Q: What does PBEsol give for F6 Lu1 Rh1 (R-3, No. 148) (remark: without LO-TO splitting)?
A: The highest zone-center phonon is 620 cm-1.

Q: What does EAM (force field) give for B20 PtAl (+1.5% [110]/[001] shear strain) (remark: without LO-TO splitting)?
A: The highest zone-center phonon is 310 cm-1.